Within DFT (r2SCAN), SrScPt2Ga (I-4m2) is found to have a main component Vzz of the EFG tensor at Pt of 31.5 ×10²¹ V/m² and an EFG asymmetry parameter η at the Pt site of 0.91. Within r²SCAN+rVV10, HgAsP (P-1) is found to have a main component Vzz of the EFG tensor at Hg of -23.9 ×10²¹ V/m², an EFG asymmetry parameter η at the Hg site of 0.20, an absolute value of eQV_zz/h at the mercury nucleus of 224 MHz and a maximum mercury nuclear quadrupole resonance (NQR) frequency of 113 MHz. Within r²SCAN+rVV10, Cs2HgSeBr6 (I4/mmm) is found to have a main component Vzz of the EFG tensor at Hg of -45.9 ×10²¹ V/m² and an EFG asymmetry parameter η at the Hg site of 0.00. C3H9HgI3S (P21/c) was studied in r²SCAN+rVV10, where its main component Vzz of the EFG tensor at Hg equals 34.3 ×10²¹ V/m², its EFG asymmetry parameter η at the Hg site equals 0.36, its absolute value of eQV_zz/h at the mercury nucleus equals 321 MHz and its maximum mercury nuclear quadrupole resonance (NQR) frequency equals 164 MHz. Within r²SCAN+rVV10, YAuGeTe3 (Cmcm) is found to have a main component Vzz of the EFG tensor at Ge of 0.16 ×10²¹ V/m², an EFG asymmetry parameter η at the Ge site of 0.07, an absolute value of eQV_zz/h at the germanium nucleus of 0.777 MHz and a maximum germanium nuclear quadrupole resonance (NQR) frequency of 0.129 MHz. Ir2PtZn8 (Cmmm) was studied in DFT (r2SCAN), where its main component Vzz of the EFG tensor at Ir equals -6.88 ×10²¹ V/m², its EFG asymmetry parameter η at the Ir site equals 0.92, its absolute value of eQV_zz/h at the iridium nucleus equals 136 MHz, its maximum iridium nuclear quadrupole resonance (NQR) frequency equals 76.9 MHz, its main component Vzz of the EFG tensor at Pt equals -15.0 ×10²¹ V/m² and its EFG asymmetry parameter η at the Pt site equals 0.36. SrPd2Au4 (I4/mmm) was studied in DFT (r2SCAN), where its main component Vzz of the EFG tensor at Au equals 20.3 ×10²¹ V/m², its EFG asymmetry parameter η at the Au site equals 0.79, its absolute value of eQV_zz/h at the gold nucleus equals 269 MHz and its maximum gold nuclear quadrupole resonance (NQR) frequency equals 148 MHz. Rb3Hg2NiCl9 (P-3m1) was studied in r²SCAN+U+rVV10, where its main component Vzz of the EFG tensor at Hg equals -0.56 ×10²¹ V/m², its EFG asymmetry parameter η at the Hg site equals 0.50, its absolute value of eQV_zz/h at the mercury nucleus equals 5.27 MHz, its maximum mercury nuclear quadrupole resonance (NQR) frequency equals 2.74 MHz and its EFG asymmetry parameter η at the Ni site equals 0.88. Within DFT (r2SCAN), Ca3IrGa3Ge2 (P-62m) is found to have a main component Vzz of the EFG tensor at Ir of -11.4 ×10²¹ V/m² and an EFG asymmetry parameter η at the Ir site of 0.00. Within r²SCAN+rVV10, LaPtSb (P63mc) is found to have a main component Vzz of the EFG tensor at Pt of 34.3 ×10²¹ V/m² and an EFG asymmetry parameter η at the Pt site of 0.00. Within DFT (r2SCAN), CuAuGa (I4mm) is found to have a main component Vzz of the EFG tensor at Au of -20.1 ×10²¹ V/m² and an EFG asymmetry parameter η at the Au site of 0.00. LaPdPtZn (R3m) was studied in DFT (r2SCAN), where its main component Vzz of the EFG tensor at Pt equals 19.3 ×10²¹ V/m² and its EFG asymmetry parameter η at the Pt site equals 0.00. Within DFT (r2SCAN), YAuZn (Pnma) is found to have a main component Vzz of the EFG tensor at Au of 31.2 ×10²¹ V/m², an EFG asymmetry parameter η at the Au site of 0.24, an absolute value of eQV_zz/h at the gold nucleus of 412 MHz and a maximum gold nuclear quadrupole resonance (NQR) frequency of 208 MHz. Cs2Hg2ThI6 (C2/m) was studied in r²SCAN+rVV10, where its main component Vzz of the EFG tensor at Hg equals 7.24 ×10²¹ V/m² and its EFG asymmetry parameter η at the Hg site equals 0.20. Within DFT (r2SCAN), Cu2Au2In (C2/m) is found to have a main component Vzz of the EFG tensor at Au of -5.15 ×10²¹ V/m² and an EFG asymmetry parameter η at the Au site of 0.41. Within DFT (r2SCAN), Ca2PtZn2 (C2/c) is found to have a main component Vzz of the EFG tensor at Pt of 3.33 ×10²¹ V/m² and an EFG asymmetry parameter η at the Pt site of 0.93. BaSrAg (I4mm) was studied in DFT (r2SCAN), where its main component Vzz of the EFG tensor at Ba equals -4.03 ×10²¹ V/m², its EFG asymmetry parameter η at the Ba site equals 0.00, its absolute value of eQV_zz/h at the barium nucleus equals 23.0 MHz, its maximum barium nuclear quadrupole resonance (NQR) frequency equals 11.5 MHz, its main component Vzz of the EFG tensor at Sr equals 1.09 ×10²¹ V/m² and its EFG asymmetry parameter η at the Sr site equals 0.00. Within DFT (r2SCAN), Ca2Pt2In3 (C2/m) is found to have a main component Vzz of the EFG tensor at Pt of 15.6 ×10²¹ V/m² and an EFG asymmetry parameter η at the Pt site of 0.15. Within DFT (r2SCAN), PdPtAgB (R3m) is found to have a main component Vzz of the EFG tensor at Pt of -7.30 ×10²¹ V/m² and an EFG asymmetry parameter η at the Pt site of 0.00. Y3Sc2Mg2 (Cmmm) was studied in DFT (r2SCAN), where its main component Vzz of the EFG tensor at Sc equals 1.24 ×10²¹ V/m², its EFG asymmetry parameter η at the Sc site equals 0.49, its absolute value of eQV_zz/h at the scandium nucleus equals 6.60 MHz, its maximum scandium nuclear quadrupole resonance (NQR) frequency equals 1.38 MHz, its main component Vzz of the EFG tensor at Mg equals 0.93 ×10²¹ V/m² and its EFG asymmetry parameter η at the Mg site equals 0.72. Ba8Pd3Pt (R-3m) was studied in r²SCAN+rVV10, where its main component Vzz of the EFG tensor at Pt equals -3.13 ×10²¹ V/m² and its EFG asymmetry parameter η at the Pt site equals 0.00. PtCuAu (Cmcm) was studied in DFT (r2SCAN), where its main component Vzz of the EFG tensor at Au equals 8.00 ×10²¹ V/m², its EFG asymmetry parameter η at the Au site equals 0.66, its absolute value of eQV_zz/h at the gold nucleus equals 106 MHz and its maximum gold nuclear quadrupole resonance (NQR) frequency equals 56.6 MHz. Y6IrGe2 (P-62m) was studied in DFT (r2SCAN), where its main component Vzz of the EFG tensor at Ir equals 14.2 ×10²¹ V/m², its EFG asymmetry parameter η at the Ir site equals 0.00, its absolute value of eQV_zz/h at the iridium nucleus equals 280 MHz and its maximum iridium nuclear quadrupole resonance (NQR) frequency equals 140 MHz. HfIrCu (Cmcm) was studied in DFT (r2SCAN), where its main component Vzz of the EFG tensor at Hf equals 14.3 ×10²¹ V/m², its EFG asymmetry parameter η at the Hf site equals 0.27, its absolute value of eQV_zz/h at the hafnium nucleus equals 1164 MHz, its maximum hafnium nuclear quadrupole resonance (NQR) frequency equals 248 MHz, its main component Vzz of the EFG tensor at Ir equals -9.33 ×10²¹ V/m² and its EFG asymmetry parameter η at the Ir site equals 0.00.